{"formula": "D019 YMg3", "sg": "P6_3/mmc", "xc": "N12-SX", "density of states within about 0.2 eV of the Fermi energy [states/eV per atom]": 0.575}
{"formula": "Au1 Ca1 P1", "sg": "P6_3/mmc", "xc": "GGA-PBEsol", "E_f [eV per atom]": -0.93}